First-principles data

Y3Mg2Os (P4/mmm) was studied in r²SCAN, where its crystal density equals 5.52 g/cm3, its energy relative to competing phases equals 18 meV atom⁻¹, its cohesion energy equals 4.15 eV atom⁻¹ and its DOS at the Fermi level equals 0.46 per eV per atom.